Computed values

compound; space group; system; theory; remark; activation energy for migration in three dimensions [eV]; solution energy at the highest saddle point, relative to bulk Zn [eV]
ruthenium monosilicide; Pm-3m, No. 221; diffusion of interstitial Zn; PBEsol on r²SCAN geometries; not checked against measurements; 0.67; 7.34